Computed values

Compound & Space group & Theory & Result \\
\hline
Sc2CoIr5B2 & P4/mbm & r²SCAN & Sc 3d projected DOS at the Fermi level (states/eV per Sc atom) 0.19; Co 3d projected DOS at the Fermi level (states/eV per Co atom) 0.47; Ir 5d projected DOS at the Fermi level (states/eV per Ir atom) 0.25; B 2p projected DOS at the Fermi level (states/eV per B atom) 0.078 \\
RuIrTe$_6$ & P$\bar{1}$ & r2SCAN+rVV10 & Ru 4d projected DOS at the Fermi level (states/eV per Ru atom) 0.59; Ir 5d projected DOS at the Fermi level (states/eV per Ir atom) 0.27; Te 5s projected DOS at the Fermi level (states/eV per Te atom) 0.025; Te 5p projected DOS at the Fermi level (states/eV per Te atom) 0.40 \\
Y$_6$Ru$_5$In & Cmmm & r²SCAN & Y 4d projected DOS at the Fermi level (states/eV per Y atom) 0.28; Ru 4d projected DOS at the Fermi level (states/eV per Ru atom) 0.35; In 5s projected DOS at the Fermi level (states/eV per In atom) 0.044; In 5p projected DOS at the Fermi level (states/eV per In atom) 0.20 \\
Cu$_8$O$_8$(NO$_3$) & Fmm2 & r²SCAN & Cu 3d projected DOS at the Fermi level (states/eV per Cu atom) 0.12; N 2p projected DOS at the Fermi level (states/eV per N atom) 0.001; O 2p projected DOS at the Fermi level (states/eV per O atom) 0.14 \\